DFT results

corundum (Al2O3), defect pair of Hf substituting for Al and Hf substituting for Al, charge -1, spin 1/2, about Ci symmetry, nucleus: O with 3 Al at 1.83 to 1.97 Å and 1 Hf at 2.07 Å, 2.07 Å from the atom with the most spin, mean of 2 alike by HSE06 -> principal ¹⁷O hyperfine value (smallest in size) 1.72 MHz, principal ¹⁷O hyperfine value (middle in size) 1.92 MHz, principal ¹⁷O hyperfine value (largest in size) -7.50 MHz, core-polarization part of the isotropic ¹⁷O hyperfine coupling 1.69 MHz
m-HfO2, defect pair of In substituting for Hf and N substituting for O, charge -1, spin 1/2, on the O site with 3 Hf at a mean 2.08 Å, about C1 symmetry, nucleus: O with 4 Hf at 2.14 to 2.26 Å, 2.99 Å from the atom with the most spin by HSE06 (remark: this charge is never the stable one) -> principal ¹⁷O hyperfine value (smallest in size) -2.57 MHz, principal ¹⁷O hyperfine value (middle in size) -2.60 MHz, principal ¹⁷O hyperfine value (largest in size) -9.30 MHz, core-polarization part of the isotropic ¹⁷O hyperfine coupling 1.56 MHz